1. CsCl-type RuAl Σ9 (221)[1-10] symmetric tilt grain boundary with interstitial N, boundary loaded with 1.25 solute atoms per nm²: PBEsol (remark: not checked against measurements) energy of segregation from the same kind of site in bulk RuAl to the most stable site (negative if bound) -0.68 eV